Calculated properties

Formula & Symmetry & Functional & Lowest zone-center optical phonon frequency (negative if imaginary) [cm⁻¹] \\
\hline
HfCu2As2 & P-3m1 & WC & 87.03 \\